{"formula": "Sm2Si2O7", "sg": "P-1", "xc": "r2SCAN", "Bader partial charge averaged over Sm sites [e]": 2.29, "Bader partial charge averaged over Si sites [e]": 3.32, "Bader partial charge averaged over O sites [e]": -1.60}
{"formula": "orthorhombic Sr2IrPtAl4", "sg": "No. 38", "xc": "r2SCAN", "Bader partial charge averaged over Sr sites [e]": 1.36, "Bader partial charge averaged over Ir sites [e]": -4.25, "Bader partial charge averaged over Pt sites [e]": -3.79, "Bader partial charge averaged over Al sites [e]": 1.33}
{"formula": "monoclinic AgIrBr6", "sg": "No. 12", "xc": "r2SCAN+rVV10", "Bader partial charge averaged over Ag sites [e]": 0.64, "Bader partial charge averaged over Ir sites [e]": 0.76, "Bader partial charge averaged over Br sites [e]": -0.23}
{"formula": "Mg3Ag2Al4", "sg": "C2/m", "xc": "r2SCAN", "Bader partial charge averaged over Mg sites [e]": 1.50, "Bader partial charge averaged over Ag sites [e]": -1.73, "Bader partial charge averaged over Al sites [e]": -0.26}
{"formula": "cubic Os3Sn7", "sg": "No. 229", "xc": "r2SCAN", "Bader partial charge averaged over Os sites [e]": -1.10, "Bader partial charge averaged over Sn sites [e]": 0.47}
{"formula": "cubic HfCoRhIn", "sg": "No. 216", "xc": "r2SCAN", "Bader partial charge averaged over Hf sites [e]": 1.60, "Bader partial charge averaged over Co sites [e]": -0.46, "Bader partial charge averaged over Rh sites [e]": -1.37, "Bader partial charge averaged over In sites [e]": 0.22}
{"formula": "monoclinic caesium sulfamate", "sg": "No. 14", "xc": "r2SCAN", "Bader partial charge averaged over Cs sites [e]": 0.92, "Bader partial charge averaged over N sites [e]": -1.38, "Bader partial charge averaged over H sites [e]": 0.45, "Bader partial charge averaged over S sites [e]": 3.87, "Bader partial charge averaged over O sites [e]": -1.44}
{"formula": "orthorhombic RbVS3", "sg": "No. 36", "xc": "r2SCAN+rVV10", "Bader partial charge averaged over Rb sites [e]": 0.84, "Bader partial charge averaged over V sites [e]": 1.62, "Bader partial charge averaged over S sites [e]": -0.82}